CaGa2SiP3N in Cm by OFR2 (remark: doubtful: the cell and its end members may not have kept one structure) → enthalpy of mixing ΔH_mix from the I-42m end members CaGa2SiN4 and CaGa2SiP4 20.13 meV atom⁻¹
CaGa2SiP2N2 in Fmm2 by SevenNet-0 (machine-learned potential) (remark: doubtful: the cell and its end members may not have kept one structure) → enthalpy of mixing ΔH_mix from the I-42m end members CaGa2SiN4 and CaGa2SiP4 111.0 meV atom⁻¹